Simulation summary

Task: estimate the vdW-DF3-opt2 result for hexagonal GST225.
Answer: formation energy per atom -0.11 eV per atom
Experiment gives Ge2Sb2Te5 (P-3m1) a formation enthalpy of -96.16 kJ/mol, or -0.1107 eV/atom (layered tetradymite-like, 298 K, silver-saturated, extrapolated from 455-505 K, EMF of galvanic cells).

Task: estimate the PBE result for L21 Co2ZrSn.
Answer: formation energy per atom -0.39 eV per atom

Task: estimate the r2SCAN result for VB4N4 (P63/mmc).
Answer: formation energy per atom -0.81 eV per atom

Q: What does r2SCAN+D4 give for orthorhombic UO2(OH)2·H2O (#30)?
A: The formation energy per atom is -1.92 eV per atom.
As measured, UO3(H2O)2 (β, Pbca) has a formation enthalpy of -1826.7 kJ/mol, or -1.8932 eV/atom (298.15 K).

Q: What does r2SCAN give for orthorhombic Ca2FeF6 (#71)?
A: The formation energy per atom is -3.57 eV per atom.

Task: estimate the PBE result for hexagonal tungsten monoboride (#187).
Answer: formation energy per atom 0.08 eV per atom
In the lab, WB (tetragonal, I41/amd) shows a formation enthalpy of -71.1 kJ/mol (298 K).

Task: estimate the r2SCAN result for monoclinic K2FeH5 (#12).
Answer: formation energy per atom -0.12 eV per atom

Task: estimate the r2SCAN+U result for cubic LuCrF6 (#225).
Answer: formation energy per atom -3.69 eV per atom

Task: estimate the rev-vdW-DF2 result for monoclinic FrTaCl6 (#15).
Answer: formation energy per atom -1.75 eV per atom

Task: estimate the r2SCAN+rVV10 result for orthorhombic Na2GeBr4 (#65).
Answer: formation energy per atom -1.26 eV per atom

Q: What does r2SCAN give for rhombohedral Mg6Ni3Cu (#155)?
A: The formation energy per atom is -0.03 eV per atom.

Task: estimate the r2SCAN+U result for tetragonal Ba3Ni2Tc2O12 (#115).
Answer: formation energy per atom -2.08 eV per atom

Q: What does r2SCAN+U give for triclinic BiCoF6 (#2)?
A: The formation energy per atom is -2.33 eV per atom.

Q: What does r2SCAN+U give for orthorhombic Mg5Co2O8 (#71)?
A: The formation energy per atom is -2.41 eV per atom.

Q: What does r2SCAN give for tetragonal PrRu2P2 (#139)?
A: The formation energy per atom is -1.11 eV per atom.

Q: What does r2SCAN+D4 give for triclinic S2O3F4 (#2)?
A: The formation energy per atom is -1.53 eV per atom.